Computed values

Task: estimate the r²SCAN+rVV10 result for CaPtO3 in No. 186.
Answer: mean electron mass 3.03 m_e

Task: estimate the DFT (PBEsol) result for Ti2NbCu6Al3 in P4/mmm (-0.5% biaxial strain in the (001) plane).
Answer: net moment 0.1 μB/atom

Q: What does SevenNet-l3i5 (machine-learned potential) give for Ni10HgAu in No. 12 (+6.75% shear strain between [010] and [100])?
A: The energy relative to the unstrained cell is 15.79 meV/atom and the shear stress is 6.204 GPa.

Q: What does DFT (PBEsol) give for C13H11Br2N2Sb in No. 8 (at 2 GPa) (remark: without LO-TO splitting)?
A: The top optical phonon is 3115 cm-1.

Q: What does r²SCAN+D3(BJ) give for C6H14N4O4Te2 in P-1?
A: The volume is 12 Å³/atom.

Q: What does DFT (PBEsol) give for LuF3 in Pm-3m (+2.4% uniaxial strain along [001], other dimensions held)?
A: The mean distance to the nearest neighbour is 2.146 Å, the shortest distance from F to its first shell of neighbours is 2.133 Å and the longest distance from F to its first shell of neighbours is 2.184 Å.

Q: What does DFT (PBEsol) give for AuAlSiSe4 in No. 82?
A: The lowest optical phonon at the zone centre (negative if imaginary) is 37.05 cm⁻¹, the mean electronic relative permittivity is 9.070 and the long-wavelength refractive index (mean over directions) is 3.012.

Q: What does DFT (r2SCAN) give for Ca2Co2SiN in Immm (-1% biaxial strain in the (010) plane)?
A: The longest distance from Si to its first shell of neighbours is 2.244 Å and the strain normal to the (010) plane is 0.462 %.

Q: What does r²SCAN+D3(BJ) give for TiZr3S4Se4 in No. 156 (-0.5% uniaxial strain along [1-100])?
A: The energy relative to the unstrained cell is 0.256 meV/atom and the uniaxial stress, positive in tension is -0.627 GPa.

Task: estimate the vdW-DF result for Co2MgSi in Fm-3m.
Answer: energy of formation -0.2 eV/atom

Task: estimate the rev-vdW-DF2 result for Sc2SnGeO5 in No. 156.
Answer: volume 14 Å³/atom

Task: estimate the DFT (r2SCAN) result for TaNi6Cd in No. 123 (-1% biaxial strain in the (001) plane).
Answer: strain normal to the (001) plane 1.237 %

Task: estimate the rev-vdW-DF2 result for YPt3Ge in No. 99.
Answer: volume 19 Å³/atom

Q: What does DFT (PBEsol) give for Nb2Co7 in No. 12 (-0.8% biaxial strain in the (100) plane)?
A: The net moment is 0.6 μB/atom.

Q: What does DFT (PBEsol) give for Sc2AuAl3 in No. 156?
A: The theoretical band gap is 0.0 eV.

Q: What does DFT (r2SCAN) give for KScTe2 in P63/mmc?
A: The volume is 33 Å³/atom.

Q: What does DFT (r2SCAN) give for NbW3Se7Te in No. 156 (+3% uniaxial strain along [1-100])?
A: The density of states within about 0.4 eV of the Fermi level is 0.236 states/eV per atom.

Task: estimate the DFT (r2SCAN) result for Ti2Ag5 in No. 139 (+1.5% uniaxial strain along [100], other dimensions held).
Answer: density of states within about 0.2 eV of the Fermi level 0.415 states/eV per atom, energy relative to the unstrained cell 1.667 meV/atom and uniaxial stress, positive in tension 2.285 GPa

Q: What does DFT (PBEsol) give for BaSiS3 in No. 12?
A: The bulk modulus is 35 GPa.

Q: What does SCAN give for KIrS2 in No. 166?
A: The volume is 20 Å³/atom.

Task: estimate the vdW-DF2 result for C34H44 in No. 2 (at 3 GPa) (remark: doubtful).
Answer: hole mass (harmonic mean over directions) 4.323 m_e

Q: What does r²SCAN+rVV10 give for PbSn4O9 in No. 5?
A: The hole mass (harmonic mean over directions) is 1.922 m_e.

Q: What does HSEsol give for Na2NiO2 in No. 71?
A: The theoretical band gap is 3.3 eV.

Task: estimate the DFT (r2SCAN) result for L12 Ni3Sn (+1% biaxial strain in the (001) plane, other dimensions held).
Answer: mean distance to the nearest neighbour 2.623 Å, shortest distance from Ni to its first shell of neighbours 2.623 Å and longest distance from Ni to its first shell of neighbours 2.636 Å